Simulation summary

According to DFT (r2SCAN), a single oxygen vacancy flanked by 2 N that substitute for 2 O, near the interface of amorphous HfO2 on amorphous Al2O3 (in the amorphous Al2O3, 0.1 Å away from interface 1) (remark: one site in one model; shallow levels aren't counted; the defect moves or rebonds away from this site; includes a wider rearrangement of the stack; a more oxidized form may be more stable) has a stable charge with the Fermi level at the VBM of amorphous HfO2 of 6 e and a stable charge with the Fermi level at the CBM of amorphous HfO2 of -2 e.